Calculated properties

- hafnium monocarbide (HfC) in Fm$\bar{3}$m, cubic, interstitial W (W$_{\mathrm{i}}$) diffusion: r²SCAN QTAIM charge of W in the ground-state configuration 1.11 e, magnetic moment of the tungsten atom in the minimum-energy configuration 0 Bohr magnetons, defect-induced volume change upon relaxation, lowest-energy state 29.4 Å³, d$_{min}$(W-C) in the lowest-energy configuration 1.97 Å, d$_{min}$(W-Hf) in the lowest-energy configuration 2.49 Å
- pristine ($\bar{1}$11) facet of m-ZrO$_{2}$, W atom (in Cl5W; bonded to 5 Cl, and to O of the surface) of reacted WCl6 (split into Cl5W (on O and Zr) and Cl (on Zr)), 0.75 nm⁻² coverage: r2SCAN on r2SCAN+rVV10 geometries (remark: other products may be lower; less sure, as electrons probably drifted into a level that the hole pulls down) Bader charge of W with the core hole (hole charge included) 2.23 e, change in adsorbate Bader electron population from the ground state to the core-hole state (overestimates electron transfer) 0.57
- clean W(110), surface W atom (bonded to H and 10 W; level with the adsorbate-free surface's top heavy atom; one of 7 alike) beside the adsorbed product of the step SiH2* → SiH* + H* (earlier: SiH4 dissociates at its bond to H, then the fragment gives H to the face), 0.88 nm⁻² coverage: r2SCAN on r2SCAN+rVV10 geometries (remark: the product may have lower forms) ground-state QTAIM charge of W 0.10 e, Bader charge of W with the core hole (hole charge included) -0.48 e, peak-to-peak variation of the initial-state tungsten 4f7/2 shift among like atoms 0.12 eV
- 2H-tungsten diselenide, Re-N pair (ReW–NSe), 2H stacking, cell parameters taken from experiment, defect charge 0: r²SCAN mean Bader charge per atom for 2 W atoms lying 2.4 Å from the defect center 1.34 e, Bader charge of one Se atom 2.5 Å from the defect center -0.45 e, mean Bader charge per atom for 2 Se atoms lying 2.7 Å from the defect center -0.47 e, mean Bader charge per atom for 2 Se atoms lying 3.3 Å from the defect center -0.47 e, mean Bader charge per atom for 2 W atoms lying 3.5 Å from the defect center 1.12 e, mean Bader charge per atom for 2 Se atoms lying 3.5 Å from the defect center -0.55 e
- AlN(10$\bar{1}$0) surface with every topmost Al capped by one OH and every topmost N by one H, W atom (in F6W; bonded to 6 F, and to O of the surface) of reacted WF6 (turned into F6OW (with O from the slab, on Al)), 1.08 nm⁻² coverage: r2SCAN on r2SCAN+rVV10 geometries (remark: the surface is metastable, as it has a lower form; other products may be lower) ground-state QTAIM charge of W 3.24 e
- W(110)/m-HfO$_{2}$(010)/W(110) MIM structure with 5.6 added oxygen atoms per nm², W atom (bonded to 1 H at 1.86 Å and 10 W at 2.66 to 3.23 Å; bonded to the added H; 2.1 Å into the electrode from the electrode's outer plane) at interstitial H (3.3 Å into the electrode from the electrode's outer plane) in a stack: r²SCAN (remark: one small model of the interface) ground-state QTAIM charge of W 0.17 e
- ditantalum nitride (Ta$_{2}$N) in P$\bar{3}$1m, trigonal, interstitial W (W$_{\mathrm{i}}$): r²SCAN QTAIM atomic charge q(W) -1.05 e, W magnetic moment 0 Bohr magnetons, relaxation volume 21.7 Å³, minimum W-Ta distance 2.28 Å